Compound, Symmetry, Theory, Bulk modulus B [GPa]
TbZn₂, "Imma, #74", DFT-r2SCAN, 72